First-principles data

## In6GaSn2 [C2/m, No. 12], (1 0 0)-oriented surface, 12.4 Å thin film
hybrid DFT (HSE06) results
remark: doubtful
electronic DOS in a window of about ±0.2 eV centered on the Fermi energy: 0.402 states/eV per atom

## Cu8Sn [I4/mmm, No. 139], (0 0 1)-oriented surface, 3.7 Å thin film
WC results
electronic DOS in a window of about ±0.2 eV centered on the Fermi energy: 0.342 states/eV per atom

## V2W5, (001)-cut slab, around 14 Å thick, {310} surface in the parent cubic setting
SCAN+rVV10 results
electronic DOS in a window of about ±0.2 eV centered on the Fermi energy: 0.615 states/eV per atom

## TiSnSSe3 [Pm]
DFT (LDA) results
electronic DOS in a window of about ±0.2 eV centered on the Fermi energy: 0.316 states/eV per atom

## HfZrRuRh [F-43m, No. 216], (1 1 0)-oriented surface, 9.1 Å thin film
hybrid DFT (HSE06) results
electronic DOS in a window of about ±0.2 eV centered on the Fermi energy: 0.380 states/eV per atom

## ZrPtZnIn [F-43m], (110) surface, 9.3 Å film
r2SCAN+SOC results
remark: doubtful
electronic DOS in a window of about ±0.2 eV centered on the Fermi energy: 0.280 states/eV per atom

## Y3AuZn2 [P-3m1], (10-10) surface, 13.0 Å film
r2SCAN+SOC results
electronic DOS in a window of about ±0.2 eV centered on the Fermi energy: 0.822 states/eV per atom

## CaNiGe [P4/nmm, No. 129], (1 0 0)-oriented surface, 10.3 Å thin film
DFT (LDA) results
electronic DOS in a window of about ±0.2 eV centered on the Fermi energy: 0.817 states/eV per atom

## Ti4RhAg [P4/mmm], (110) surface, 6.4 Å film
HISS results
electronic DOS in a window of about ±0.2 eV centered on the Fermi energy: 0.642 states/eV per atom

## Ti2VCN2 [I4/mmm], (110) surface, 8.3 Å film
hybrid DFT (HSE06) results
electronic DOS in a window of about ±0.2 eV centered on the Fermi energy: 0.328 states/eV per atom

## Pt2PdGe4 [R-3m, No. 166]
MS-PBEl results
electronic DOS in a window of about ±0.2 eV centered on the Fermi energy: 0.333 states/eV per atom

## MoSi2-type Au2Al, (1 0 0)-oriented surface, 11.7 Å thin film
DFT (r2SCAN) results
electronic DOS in a window of about ±0.2 eV centered on the Fermi energy: 0.250 states/eV per atom